Simulation summary

r²SCAN gives tetragonal Zn8Mo (I4/mmm) (using the MoPd8 cell parameters) (remark: without LO-TO splitting) a highest-frequency Γ mode without LO–TO splitting of 176 cm⁻¹.